UAsSe (P4/nmm): theory against experiment

Bulk modulus
- expt.: 99 GPa
- calculated, PET-OMat-S (machine-learned potential): 77.51 GPa
- calculated, DFT (PBEsol): 97.97 GPa
- calculated, MACE-MPA-0 (machine-learned potential): 82.28 GPa
- calculated, DFT (r2SCAN): 82.7 GPa